Calculations on gaseous CoCl2(OH2) (name: aquadichlorocobalt) with ωB97M-V//ωB97X-D3(BJ) yield a cobalt 3d content of the orbital vacated by vertical electron removal of 74 %, a chlorine 3p content of the orbital vacated by vertical electron removal of 22 % and a r_rms (ionized orbital, vertical ionization) of 1.3 Å. Calculations on gaseous Co(CO)2 (name: dicarbonylcobalt) with ωB97M-V//ωB97X-D3(BJ) yield a cobalt 3d content of the orbital vacated by vertical electron removal of 66 %, a cobalt 4s content of the orbital vacated by vertical electron removal of 33 % and a r_rms (ionized orbital, vertical ionization) of 1.2 Å. Calculations on gaseous Co(CO)(NO)(CNMe) (name: carbonyl(methyl isocyanide)(nitrosyl)cobalt) with ωB97M-V//ωB97X-D3(BJ) (remark: spin-contaminated) yield a cobalt 3d content of the orbital vacated by vertical electron removal of 73 %, a nitrogen 2p content of the orbital vacated by vertical electron removal of 12 %, an oxygen 2p content of the orbital vacated by vertical electron removal of 6 % and a r_rms (ionized orbital, vertical ionization) of 1.3 Å. Calculations on gaseous Co(CO)3(NO) (name: tricarbonyl(nitrosyl)cobalt) with ωB97M-V//ωB97X-D3(BJ) (remark: spin-contaminated) yield a cobalt 3d content of the orbital vacated by vertical electron removal of 37 %, an oxygen 2p content of the orbital vacated by vertical electron removal of 27 %, a nitrogen 2p content of the orbital vacated by vertical electron removal of 25 %, a carbon 2p content of the orbital vacated by vertical electron removal of 7 % and a r_rms (ionized orbital, vertical ionization) of 1.7 Å.